DFT results

With HSE06 on r2SCAN+rVV10 geometries, we obtain for zinc blende Zn0.67Mg0.33O with uncompensated vacancies on 6.25% of the O sites (stress-free, Zn₃₂Mg₁₆O₄₅ SQS supercell, one configuration) (remark: not checked against measurements) a VBM position with the wurtzite VBM as zero, anion-aligned of 0.32 eV and a LUMO level relative to the wurtzite phase's LUMO, aligned at the anions of -0.57 eV. With HSE06 on r2SCAN+rVV10 geometries, we obtain for Mg-doped rocksalt ZnO with 50% of the cation sites substituted (stress-free, Zn₂₄Mg₂₄O₄₈ SQS supercell, one configuration) (remark: not checked against measurements) a VBM position with the wurtzite VBM as zero, anion-aligned of 0.57 eV and a LUMO level relative to the wurtzite phase's LUMO, aligned at the anions of 0.80 eV. Calculations on Al₀.₇₅Sc₀.₂₅N:B (8.33 cat%), layered hexagonal structure with the layers fixed flat (stress-free, Al₃₂Sc₁₂B₄N₄₈ SQS supercell, one configuration) with HSE06 on r2SCAN+rVV10 geometries (remark: not checked against measurements) yield a VBM position with the wurtzite VBM as zero, anion-aligned of 0.44 eV and a LUMO level relative to the wurtzite phase's LUMO, aligned at the anions of -0.23 eV. With HSE06 on r2SCAN+rVV10 geometries, we obtain for sphalerite-structure GaN:(Zn,Ti) with 8.33 at.% Zn and 8.33 at.% Ti relative to all cations (stress-free, Ga₄₀Zn₄Ti₄N₄₈ SQS supercell, one configuration) (remark: not checked against measurements) a VBM position with the wurtzite VBM as zero, anion-aligned of 0.12 eV and a LUMO level relative to the wurtzite phase's LUMO, aligned at the anions of 0.13 eV. Calculations on zinc blende Al₀.₆₇Sc₀.₃₃N doped with 12.5% B on the cation sites (stress-free, Al₂₆Sc₁₆B₆N₄₈ SQS supercell, one configuration) with HSE06 on r2SCAN+rVV10 geometries (remark: not checked against measurements) yield a VBM position with the wurtzite VBM as zero, anion-aligned of 0.26 eV and a LUMO level relative to the wurtzite phase's LUMO, aligned at the anions of -0.26 eV. Calculations on nitrogen-deficient layered hexagonal GaN (no buckling allowed) with Be at a cation fraction of 18.8% compensated by vacancies at 6.25% of the nitrogen positions (stress-free, Ga₃₉Be₉N₄₅ SQS supercell, one configuration) with HSE06 on r2SCAN+rVV10 geometries (remark: not checked against measurements) yield a VBM position with the wurtzite VBM as zero, anion-aligned of 0.32 eV and a LUMO level relative to the wurtzite phase's LUMO, aligned at the anions of 0.13 eV. Calculations on zinc blende ZnO with Sr on 25% of the cation sites (stress-free, one quasi-random Zn36Sr12O48 cell) with HSE06 on r2SCAN+rVV10 geometries (remark: not checked against measurements) yield a VBM position with the wurtzite VBM as zero, anion-aligned of 0.00 eV and a LUMO level relative to the wurtzite phase's LUMO, aligned at the anions of -0.07 eV. Calculations on AlN:Sc (33.3 cat%), layered hexagonal structure with the layers fixed flat (stress-free, Al₃₂Sc₁₆N₄₈ SQS supercell, one configuration) with HSE06 on r2SCAN+rVV10 geometries (remark: not checked against measurements) yield a VBM position with the wurtzite VBM as zero, anion-aligned of 1.32 eV and a LUMO level relative to the wurtzite phase's LUMO, aligned at the anions of -0.53 eV. Calculations on zinc blende GaN doped with 33.3% Dy on the cation sites (stress-free, Ga₃₂Dy₁₆N₄₈ SQS supercell, one configuration) with HSE06 on r2SCAN+rVV10 geometries (remark: not checked against measurements; 4f levels left out) yield a VBM position with the wurtzite VBM as zero, anion-aligned of 0.01 eV and a LUMO level relative to the wurtzite phase's LUMO, aligned at the anions of -0.07 eV. Calculations on Sc-doped rocksalt GaN with 50% of the cation sites substituted (stress-free, Ga₂₄Sc₂₄N₄₈ SQS supercell, one configuration) with HSE06 on r2SCAN+rVV10 geometries (remark: not checked against measurements) yield a VBM position with the wurtzite VBM as zero, anion-aligned of 0.67 eV and a LUMO level relative to the wurtzite phase's LUMO, aligned at the anions of -0.67 eV. Calculations on layered hexagonal (held flat) Ga0.75Sc0.25N with La on 12.5% of the cation sites (stress-free, one quasi-random Ga30Sc12La6N48 cell) with HSE06 on r2SCAN+rVV10 geometries (remark: not checked against measurements) yield a VBM position with the wurtzite VBM as zero, anion-aligned of 0.47 eV and a LUMO level relative to the wurtzite phase's LUMO, aligned at the anions of -0.11 eV. Calculations on rock-salt GaN co-doped with 16.7 at.% Ca and 16.7 at.% Zr (cation basis) (stress-free, Ga₃₂Ca₈Zr₈N₄₈ SQS supercell, one configuration) with HSE06 on r2SCAN+rVV10 geometries (remark: not checked against measurements) yield a VBM position with the wurtzite VBM as zero, anion-aligned of -0.28 eV and a LUMO level relative to the wurtzite phase's LUMO, aligned at the anions of -0.01 eV.